Rb2NaPdF6 (I4/mmm): theory against experiment

Density: calculated: r2SCAN 4.4 g/cm³ | experiment: 4.33 g/cm³ (tetragonal, 298 K); 4.38 g/cm³ (tetragonal, 298 K, X-ray)